Calculated properties

At the DFT-PBEsol level, hexagonal copper germanide (Cu₃Ge) in P6̄m2 (+1.5% biaxial strain in the (0001) plane) shows a strain normal to the (0001) plane of -1.300 %.